Calculated properties

| compound | system | theory | remark | result |
|---|---|---|---|---|
| an isolated pair of neutral Ta and Ir atoms | lowest electronic state found, spin-unrestricted | scalar-relativistic ωB97M-V | unlike r2SCAN's | net number of unpaired spins (0.45 Å apart) 0.00 |
| isolated Cs⁰–Pb⁰ atom pair | lowest-energy state found, separate α and β spatial orbitals | scalar-relativistic r2SCAN | spin-contaminated, so the true ground state's may differ | net number of unpaired spins (0.9 Å apart) 1 |
| isolated Si⁰–Cu⁰ atom pair | lowest-energy state found, separate α and β spatial orbitals | scalar-relativistic Hartree-Fock | unlike r2SCAN's | net number of unpaired spins (1.5 Å apart) 3; net number of unpaired spins (1.6 Å apart) 3; net number of unpaired spins (1.8 Å apart) 3; net number of unpaired spins (2 Å apart) 3 |
| an isolated pair of neutral C and Ir atoms | lowest electronic state found, spin-unrestricted | scalar-relativistic r2SCAN | - | net number of unpaired spins (0.5 Å apart) 1; net number of unpaired spins (0.6 Å apart) 1; net number of unpaired spins (0.7 Å apart) 1; net number of unpaired spins (0.8 Å apart) 1; net number of unpaired spins (0.9 Å apart) 1; net number of unpaired spins (1 Å apart) 1 |
| isolated C⁰–Hf⁰ atom pair | lowest-energy state found, separate α and β spatial orbitals | scalar-relativistic LDA | unlike r2SCAN's | net number of unpaired spins (0.25 Å apart) 2; net number of unpaired spins (0.3 Å apart) 2; net number of unpaired spins (0.35 Å apart) 2; net number of unpaired spins (0.6 Å apart) 2; net number of unpaired spins (1.1 Å apart) 0.00; net number of unpaired spins (1.3 Å apart) 0.00 |
| an isolated pair of neutral V and Ga atoms | lowest electronic state found, spin-unrestricted | scalar-relativistic r2SCAN | - | net number of unpaired spins (1.2 Å apart) 2; net number of unpaired spins (1.3 Å apart) 2; net number of unpaired spins (1.4 Å apart) 2; net number of unpaired spins (1.5 Å apart) 2; net number of unpaired spins (1.6 Å apart) 6; net number of unpaired spins (1.8 Å apart) 6 |
| isolated K⁰–Se⁰ atom pair | lowest-energy state found, separate α and β spatial orbitals | scalar-relativistic r2SCAN | - | net number of unpaired spins (0.5 Å apart) 3; net number of unpaired spins (0.6 Å apart) 3; net number of unpaired spins (0.7 Å apart) 3; net number of unpaired spins (0.8 Å apart) 1; net number of unpaired spins (0.9 Å apart) 1; net number of unpaired spins (1 Å apart) 1 |
| isolated Fe⁰–Os⁰ atom pair | lowest-energy state found, separate α and β spatial orbitals | scalar-relativistic ωB97M-V | unlike r2SCAN's | net number of unpaired spins (1.6 Å apart) 2 |
| an isolated pair of neutral Se and Nb atoms | lowest electronic state found, spin-unrestricted | scalar-relativistic Hartree-Fock | unlike r2SCAN's | net number of unpaired spins (1.2 Å apart) 5; net number of unpaired spins (1.3 Å apart) 5 |
| isolated K⁰–Ni⁰ atom pair | lowest-energy state found, separate α and β spatial orbitals | scalar-relativistic Hartree-Fock | unlike r2SCAN's | net number of unpaired spins (0.25 Å apart) 3; net number of unpaired spins (0.35 Å apart) 3; net number of unpaired spins (0.4 Å apart) 3 |
| isolated Sc⁰–Pb⁰ atom pair | lowest-energy state found, separate α and β spatial orbitals | scalar-relativistic Hartree-Fock | unlike r2SCAN's | net number of unpaired spins (1.5 Å apart) 3; net number of unpaired spins (2 Å apart) 3; net number of unpaired spins (2.2 Å apart) 3; net number of unpaired spins (2.4 Å apart) 3; net number of unpaired spins (2.6 Å apart) 3 |
| isolated Zn⁰–Pd⁰ atom pair | lowest-energy state found, separate α and β spatial orbitals | scalar-relativistic r2SCAN | spin-contaminated, so the true ground state's may differ | net number of unpaired spins (0.3 Å apart) 0.00 |
| isolated Na⁰–Mn⁰ atom pair | lowest-energy state found, separate α and β spatial orbitals | scalar-relativistic ωB97M-V | unlike r2SCAN's | net number of unpaired spins (0.3 Å apart) 0.00; net number of unpaired spins (1.2 Å apart) 2; net number of unpaired spins (1.3 Å apart) 2; net number of unpaired spins (2.4 Å apart) 6 |
| an isolated pair of neutral Zn and Ba atoms | lowest electronic state found, spin-unrestricted | scalar-relativistic MP2 | unlike r2SCAN's | net number of unpaired spins (2.8 Å apart) 0.00; net number of unpaired spins (3 Å apart) 0.00; net number of unpaired spins (3.25 Å apart) 0.00 |
| isolated P⁰–La⁰ atom pair | lowest-energy state found, separate α and β spatial orbitals | scalar-relativistic MP2 | unlike r2SCAN's | net number of unpaired spins (0.5 Å apart) 0.00; net number of unpaired spins (1.4 Å apart) 0.00 |
| isolated Ca⁰–Cs⁰ atom pair | lowest-energy state found, separate α and β spatial orbitals | scalar-relativistic r2SCAN | - | net number of unpaired spins (0.25 Å apart) 1; net number of unpaired spins (0.35 Å apart) 3; net number of unpaired spins (0.4 Å apart) 1; net number of unpaired spins (0.45 Å apart) 1; net number of unpaired spins (0.5 Å apart) 1; net number of unpaired spins (0.6 Å apart) 1 |
| an isolated pair of neutral Si and Y atoms | lowest electronic state found, spin-unrestricted | scalar-relativistic r2SCAN | - | net number of unpaired spins (1.8 Å apart) 1; net number of unpaired spins (2 Å apart) 1; net number of unpaired spins (2.2 Å apart) 1 |
| an isolated pair of neutral Co and Te atoms | lowest electronic state found, spin-unrestricted | scalar-relativistic LDA | unlike r2SCAN's | net number of unpaired spins (1.4 Å apart) 1; net number of unpaired spins (1.5 Å apart) 1 |
| isolated Be⁰–Ni⁰ atom pair | lowest-energy state found, separate α and β spatial orbitals | scalar-relativistic PBE0 | unlike r2SCAN's | net number of unpaired spins (0.6 Å apart) 0.00 |
| isolated Sc⁰–In⁰ atom pair | lowest-energy state found, separate α and β spatial orbitals | scalar-relativistic r2SCAN | - | net number of unpaired spins (0.3 Å apart) 0.00; net number of unpaired spins (0.35 Å apart) 2; net number of unpaired spins (0.4 Å apart) 2; net number of unpaired spins (0.45 Å apart) 2; net number of unpaired spins (0.5 Å apart) 2; net number of unpaired spins (0.6 Å apart) 4 |
| an isolated pair of neutral Xe and Ta atoms | lowest electronic state found, spin-unrestricted | scalar-relativistic r2SCAN | spin-contaminated, so the true ground state's may differ | net number of unpaired spins (0.5 Å apart) 1 |
| isolated Cl⁰–Hf⁰ atom pair | lowest-energy state found, separate α and β spatial orbitals | scalar-relativistic Hartree-Fock | unlike r2SCAN's | net number of unpaired spins (1 Å apart) 5; net number of unpaired spins (1.1 Å apart) 5; net number of unpaired spins (1.2 Å apart) 5 |
| isolated Li⁰–W⁰ atom pair | lowest-energy state found, separate α and β spatial orbitals | scalar-relativistic r2SCAN | - | net number of unpaired spins (0.9 Å apart) 1; net number of unpaired spins (1 Å apart) 1; net number of unpaired spins (1.1 Å apart) 1; net number of unpaired spins (1.2 Å apart) 1; net number of unpaired spins (1.3 Å apart) 1; net number of unpaired spins (1.4 Å apart) 1 |
| isolated Y⁰–Nb⁰ atom pair | lowest-energy state found, separate α and β spatial orbitals | scalar-relativistic PBE0 | unlike r2SCAN's | net number of unpaired spins (0.3 Å apart) 2; net number of unpaired spins (1.3 Å apart) 2; net number of unpaired spins (1.4 Å apart) 2; net number of unpaired spins (1.5 Å apart) 2; net number of unpaired spins (1.6 Å apart) 2; net number of unpaired spins (1.8 Å apart) 2 |